baddeleyite-type HfO2, silver replacing hafnium (Ag_Hf), μ_tot(q = +1) = 0 μB, μ_tot(q = 0) = 1 μB | DD-r²SCAN (remark: one charge is never the lowest (negative U); such values missed their lab check) | Franck–Condon shift dFC in charge state 0, from the geometry of charge state +1: 1.69 eV
β-Si3N4, rhodium replacing silicon (Rh_Si), μ_tot(q = 0) = 1 μB, μ_tot(q = -1) = 2 μB | DFT-r2SCAN (remark: such values missed their lab check) | Franck–Condon shift dFC in charge state 0, from the geometry of charge state -1: 0.65 eV | HR factor, q = 0, starting at the q = -1 geometry: 12 | effective mode energy in charge state 0, one-dimensional 0/-1 configuration coordinate: 41 meV | Franck–Condon shift dFC in charge state -1, from the geometry of charge state 0: 0.67 eV | HR factor, q = -1, starting at the q = 0 geometry: 13 | effective mode energy in charge state -1, one-dimensional 0/-1 configuration coordinate: 42 meV
low quartz (SiO2), phosphorus–vacancy complex (P_Si–V_O), total magnetic moment 0 μB for q = +3 and 1 μB for q = +2, metastable configuration at q = +3 | DFT-r2SCAN (remark: the pair isn't bound at some charges; an unsure charge correction; one charge would lose its carrier to a band; from an extrapolated curve; such values missed their lab check) | Franck–Condon shift dFC in charge state +3, from the geometry of charge state +2: 2.28 eV | HR factor, q = +3, starting at the q = +2 geometry: 63